Compound & Symmetry & System & Theory & Remark & WF [eV] & experiment \\
\hline
orthorhombic nickel monosilicide(001) surface & Pnma, orthorhombic & 5.5 Å film & PBEsol & - & 4.32 & NiSi (Pnma): work function = 4.82 eV \\
WMoSi₄(100) surface & C2/m, monoclinic & 7.8 Å film & RPBE & - & 4.33 & - \\
CoNiSi₂(100) surface & P2₁, monoclinic & 8.9 Å film & PBE & - & 4.93 & - \\
FeNi3B2 & Fmm2 & (110) surface, 3.6 Å film & PBE & - & 4.52 & - \\
ScNbGa2Sb2 & Amm2 & (010) surface, 5.9 Å film & PBE & - & 4.15 & - \\
GeSb₂Se₄ & R3m, rhombohedral & atomically thin sheet, 2 layers & r2SCAN & doubtful & 5.79 & - \\
cobalt (Co) & - & slab model of the (110) surface, about 9 Å thick, with Pd for the outermost Co & PBE & - & 4.67 & - \\
C54 titanium digermanide(001) surface & Fddd, orthorhombic & 4.4 Å film & r2SCAN & - & 3.87 & - \\